ordered InAs0.5P0.25Sb0.25 (I-4) | PBEsol (remark: without LO-TO splitting) | highest phonon wavenumber at q = 0 (without LO–TO splitting): 293 cm⁻¹
Ga3PN2 (Cmc21) | HSE06 (remark: without LO-TO splitting) | highest phonon wavenumber at q = 0 (without LO–TO splitting): 629 cm⁻¹
Ti5Mo3 (P4/mmm) | PET-MAD-S 1.6 (machine-learned potential) (remark: without LO-TO splitting) | highest phonon wavenumber at q = 0 (without LO–TO splitting): 285 cm⁻¹
MgIn2SnN4 (I-42m) | r2SCAN (remark: without LO-TO splitting) | highest phonon wavenumber at q = 0 (without LO–TO splitting): 628 cm⁻¹
K4ZnSb2 (R-3m), +2% equibiaxial strain in (10-10), other strain components zero | PET-OMAD-S+D3(BJ) (machine-learned potential) (remark: without LO-TO splitting) | highest phonon wavenumber at q = 0 (without LO–TO splitting): 285 cm⁻¹
WNb2 (P-1) | r2SCAN (remark: without LO-TO splitting) | highest phonon wavenumber at q = 0 (without LO–TO splitting): 236 cm⁻¹
Ag2Ga2GeO6 (C2/m), 3 GPa | HSE06 (remark: without LO-TO splitting) | highest phonon wavenumber at q = 0 (without LO–TO splitting): 693 cm⁻¹
TiNi2P2 (P-3m1) | PBEsol (remark: without LO-TO splitting) | highest phonon wavenumber at q = 0 (without LO–TO splitting): 396 cm⁻¹